{"formula": "a free-standing (110) film of 6 cation layers cut from tetragonal (P42/nmc) HfO2", "case": "indexed on a 3.6 × 3.6 × 5.2 Å cell, at -3% biaxial strain, bare", "xc": "one-shot HSE06 on r2SCAN+rVV10 orbitals and geometries", "remark": "not checked against measurements; it may have no barrier to the lower form; only metastable", "surface energy γ (mean of both faces, relative to the equally strained crystal) [J/m^2]": 1.61, "total energy minus that of the strain-free bulk P21/c structure [meV per cation]": 668.0}
{"formula": "freestanding Hf0.5Zr0.5O2 membrane with (-101) faces and 8 cation layers, derived from the monoclinic P21/c polymorph", "case": "alternating Hf and Zr planes, in-plane lattice parameters relaxed, as-cut areas used, clean surfaces", "xc": "LDA on r2SCAN+rVV10 geometries", "remark": "not checked against measurements", "surface energy γ (mean of both faces) [J/m^2]": 1.55, "E − E(bulk monoclinic P21/c) [meV per cation]": 423.0, "absolute vacuum-level difference between the two surfaces [eV]": 0.00}
{"formula": "freestanding ZrO2 membrane with (-111) faces and 5 cation layers, derived from the monoclinic P21/c polymorph", "case": "adsorbate density 2 H2O/44 Å² on each face", "xc": "r2SCAN+rVV10", "remark": "this method missed its lab check", "surface energy γ (mean of both faces, relative to the crystal and free H2O at 0 K) [J/m^2]": 0.32, "binding energy per adsorbed H2O relative to the pristine film (negative for favorable binding) [eV]": -1.439}